DFT results

Formula, Symmetry, Functional, Remark, Magnetic moment [μB/atom]
InTe, Pm-3m, r2SCAN+rVV10, -, 0.00
orthorhombic GaAs, Pnnm, r2SCAN+rVV10, -, 0.00
trigonal NiPtS2Br2, P-3m1, r2SCAN+rVV10, the magnetic order is undecided, 0.33
orthorhombic Y2NbRu2, Fdd2, DFT-r2SCAN, -, 0.00
rhombohedral CuTaS2, R3m, DFT-r2SCAN, -, 0.00
hexagonal Ca4ZnSi7, P-6m2, DFT-r2SCAN, -, 0.00
tetragonal LiTiPtGa, I-4m2, DFT-HSE06, -, 0.00
monoclinic Na4B5C5, Cm, DFT-r2SCAN, -, 0.00
tetragonal BaSbO3, I4/m, DFT-r2SCAN, -, 0.00
rhombohedral Hf2ZrTiN4, R-3m, DFT-r2SCAN, -, 0.00
cubic ReTeSe, F-43m, DFT-r2SCAN, -, 0.00
HgCl2, P63/mmc, HSE06+D3, -, 0.00
tetragonal Li2Ti3O6, I41/amd, DFT-r2SCAN, -, 0.00
tetragonal MnCN2, I-42d, DFT-r2SCAN, -, 0.00
monoclinic Zn5In18AlO5N19, Pm, r2SCAN+rVV10, -, 0.00
AuBe2, P63/mmc, DFT-r2SCAN, -, 0.00